Simulation summary

We ran hybrid DFT (HSE06) on BSi2As [I-42d] and found that its calculated direct band gap is 0.644 eV. When 2H-SnS2 [P-3m1] (+1.2% shear strain between [0001] and [11-20]) is calculated with DD-r²SCANH, the calculated direct band gap is 2.995 eV. Measurements on unstrained SnS2 (CdI2 type (C6), P-3m1) find a smallest direct gap of 2.88 eV (direct transition, optical absorption). When monoclinic PtTiSSe<sub>3</sub> [Pm] (+1.5% biaxial strain in the (100) plane, other dimensions held) is calculated with HSE06+D3(BJ), the calculated direct band gap is 0.754 eV, the strain energy is 4.745 meV/atom and the average of the two in-plane principal stresses (tension taken as positive) is 2.790 GPa. When monoclinic AlNaSe<sub>2</sub> [C2/c] (+1.6% biaxial strain in the (001) plane, other dimensions held) is calculated with HISS, the calculated direct band gap is 4.016 eV. We ran DD-RSH-CAM on trigonal ZrLaPO<sub>6</sub> [P312] and found that its calculated direct band gap is 6.216 eV. When Pb2CdSnSe4 [R3m] (-1.6% uniaxial strain along [0001]) is calculated with SCAN, the calculated direct band gap is 0.440 eV. We ran WC on CsRbH2I4 [I422] and found that its calculated direct band gap is 3.962 eV. When SrO [Pm-3m] is calculated with hybrid DFT (HSE06), the calculated direct band gap is 4.370 eV. Experiment gives SrO (NaCl structure, Fm-3m) a smallest direct gap of 5.79 eV (2 K, at X). When triclinic Cu<sub>2</sub>TlCsBr<sub>3</sub>Cl [P1] (+2.4% biaxial strain in the (001) plane, other dimensions held) is calculated with DFT (LDA), the calculated direct band gap is 2.475 eV. When orthorhombic ordered Sc<sub>0.25</sub>Al<sub>0.75</sub>N [Amm2] (at 2 GPa) is calculated with DFT (PBEsol), the calculated direct band gap is 3.146 eV. We ran hybrid DFT (HSE06) on tetragonal Ca<sub>2</sub>Cs<sub>2</sub>AsP [P4mm] and found that its calculated direct band gap is 2.498 eV. When tetragonal AlYO<sub>2</sub>S [P4mm] is calculated with WC, the calculated direct band gap is 3.341 eV. We ran revM11 on matlockite-type SrFI and found that its calculated direct band gap is 10.06 eV. When rhombohedral Ge<sub>2</sub>C<sub>3</sub> [R3m] is calculated with hybrid DFT (HSE06), the calculated direct band gap is 0.620 eV. We ran hybrid DFT (HSE06) on cubic TiZrBa<sub>2</sub>O<sub>6</sub> [Fm-3m] (+1.5% uniaxial strain along [111]) and found that its calculated direct band gap is 3.803 eV. We ran DSH on monoclinic ZnMg<sub>3</sub>SeTe<sub>3</sub> [Cm] (+0.75% biaxial strain in the (100) plane) and found that its calculated direct band gap is 3.094 eV. When In3GaAlAs5 [Imm2, No. 44] (on the lattice of In3GaAlP5) is calculated with hybrid DFT (HSE06), the calculated direct band gap is 1.550 eV. We ran hybrid DFT (HSE06) on monoclinic Zn3SSeTe [Cm] and found that its calculated direct band gap is 2.055 eV. We ran HSEsol on NaZnAsO4 [I-4] (+2% uniaxial strain along [100]) and found that its calculated direct band gap is 5.071 eV. We ran hybrid DFT (HSE06) on monoclinic In<sub>2</sub>Ge<sub>2</sub>O<sub>7</sub> [C2/m] (at 12 GPa) and found that its calculated direct band gap is 4.459 eV. Experimentally, In2Ge2O7 (C2/m) at ambient pressure has a band gap of 4.43 eV. We ran MVS on monoclinic Ga<sub>2</sub>InAlN<sub>2</sub>As<sub>2</sub> [Pm] (+4.5% biaxial strain in the (001) plane, other dimensions held) and found that its calculated direct band gap is 0.691 eV. When rhombohedral AlSiP [R3m] (+1.5% biaxial strain in the (11-20) plane) is calculated with hybrid DFT (HSE06), the calculated direct band gap is 2.526 eV. When ScGa2AlN4 [Amm2] (-0.75% uniaxial strain along [100]) is calculated with DD-RSH-CAM, the calculated direct band gap is 4.195 eV. When Ga3B2As5 [R3m] is calculated with M06-SX, the calculated direct band gap is 0.964 eV.